Computed values

formula, space group, functional, formation energy from the elements [eV per atom]
Ga₃HfBr₇, "Cm, No. 8", r²SCAN+rVV10, -0.98
BiMnPa₂O₈, "I4̄, No. 82", r²SCAN, -2.87
Sc₇CI₁₂, "R3, No. 146", r²SCAN+rVV10, -1.31
YScZn2, Fm-3m, r²SCAN, -0.38
La4Co3Ga16, P4/mmm, r²SCAN, -0.47
Cs3TaTe2S2, Fmm2, r²SCAN+rVV10, -1.26
Ac2CdOsO8, P-1, r²SCAN, -2.16
Ba₅In₂P₆, "Pbam, No. 55", r²SCAN+rVV10, -1.09